Simulation summary

* Ba₅Ni₃Ga₂O₁₄ (space group P3̄m1), element: O, temperature: 1200, vacancies: 2: PET-MAD corrected by r2SCAN+U, by classical dynamics log10 of O's tracer diffusion coefficient (or its upper limit) at 1200 K with 2% of its sites empty, in dynamics under a potential corrected by DFT -6.39 cm²/s, log ionic conductivity of O (or its upper limit) at 1200 K with 2% of its sites empty -0.88 log₁₀ of S/cm, activation energy of O's diffusion with 2% of its sites empty, in dynamics under a potential corrected by DFT 0.35 eV
* SrCaSeCl₂ (space group P3m1): r2SCAN+rVV10 volume 28 Å³/atom
* Si: silicon with 1 C, 1 O and 1 H added, in charge state −1, structure eaf86b: our DFT code (PBEsol) energy from the start -2.34 eV
* BAs, doped with 10^20.4 cm⁻³ Be, grown at 725 °C with anion share 0.6: VASP (PBEsol) (remark: in holes, at the solubility limit) log10 of the doping limit per cm³ 19.50